Simulation summary

formula	case	functional	remark	alloy formation energy referenced to the corresponding As2Sb2SeTe5 and As2Sb2SeS5 sheets [meV/atom]
As2Sb2SeTeS4	freestanding sheet	PBEsol+D3(BJ)	doubtful: it includes the strain energy of another functional's geometry	47.52